Q: What does GLLB-SC give for orthorhombic ordered Sn₀.₃Si₀.₇ (Imm2, #44) (remark: doubtful)?
A: The CBM effective mass is 0.29 m₀.

Task: estimate the MS2 result for trigonal B₃As₂Sb (P3m1, #156).
Answer: theoretical direct gap E_g,dir 2.004 eV

Task: estimate the RPBE result for KBiF4 (Cmmm).
Answer: volume 21 Å3/atom

Q: What does rev-vdW-DF2 give for CdCl2-type CoCl₂ (R3̄m, #166) (biaxial ε_∥ = -1.5%, (0001) plane)?
A: The lowest zone-centre optic mode frequency (negative when imaginary) is 160.5 cm-1.